{"formula": "gaseous Si(iPr)Cl2", "case": "name: dichloro(isopropyl)silicon", "xc": "binary-encounter-Bethe (BEB) theory on Hartree-Fock orbitals with an ωB97M-V threshold", "remark": "not checked against measurements", "total electron ionization (EI) cross-section maximum [Å²]": 16.9, "electron energy at the ionization cross section maximum [eV]": 71}